Calculated properties

Compound & Symmetry & Theory & Formation energy [eV per atom] \\
\hline
LuMnO3 & P63cm & PBE+D3 & -2.69 \\